DFT results

formula & symmetry & method & result \\
\hline
ScHfFeRu & P4mm & r²SCAN + spin-orbit coupling & magnetocrystalline anisotropy K 0.60 MJ/m³; magneto-crystalline anisotropy energy E$_{MCA}$ 0.24 meV per magnetic atom \\
CsCmS$_{4}$ & P4/nbm & r²SCAN+rVV10 & magnitude of the Cm spin magnetic moment with spin-orbit coupling 6.56 μ_B \\
CdAlSbS & R3m & r²SCAN+rVV10 & hydrostatic pressure coefficient of the energy gap 24.6 meV/GPa; computed volume deformation potential of the band gap a$_{V}$ -1.42 eV; computed volume deformation potential of the minimum direct band gap -1.42 eV; incompressibility K 57.5 GPa \\
Mg3Au4Zn7 & C2/m & r2SCAN & number of electrons in occupied 5d states per Au atom 9.8; Au 5d-band center vs. E$_{F}$ (occupied states) -5.20 eV; number of electrons in occupied 3d states per Zn atom 10; Zn 3d-band center vs. E$_{F}$ (occupied states) -7.82 eV \\
Ta4CrFe3 & P4/mmm & r2SCAN & atomic volume 14.4 Å3/atom \\
Rb$_{6}$Au$_{2}$ICl$_{3}$ & C2/m & r²SCAN+rVV10 & number of electrons in occupied 3p states per Cl atom 5.8; DOS-weighted average of E − E$_{VBM}$ over occupied Cl 3p states -2.01 eV \\
Ni4Pt & I4/m & r2SCAN & DOS at E$_{F}$ with SOC 1.15 per eV per atom; cohesive energy E$_{c}$ including the spin-orbit interaction 4.75 eV atom⁻¹ \\
Al$_{4}$SnS$_{7}$ & Pmn2$_{1}$ & r2SCAN & energy above the ground-state hull 8 meV per atom; atomization energy per atom 4.32 eV atom⁻¹; volumetric mass density 2.62 g/cm^3; formation energy with SOC -1.125 eV atom⁻¹ \\
Cs$_{2}$PdSeS & Imm2 & r²SCAN+rVV10 & atomic volume 30.1 Å3/atom \\
Ti$_{2}$CoIrAs$_{2}$ & Pm & r2SCAN & conduction-band effective mass 3.10 m0 \\
Pd6InSn & P4/mmm & r2SCAN & atomic volume 16.0 Å3/atom \\
LiScNpS4 & Imma & r²SCAN shifted to the HSE06 gap & static refractive index n(0) 2.32; optical dielectric constant 5.38; 589 nm refractive index 2.46; optical birefringence (λ → ∞) 0.081; birefringence value (Δn) at λ = 589 nm 0.112; direct absorption edge (α = 1 μm⁻¹) 2.83 eV \\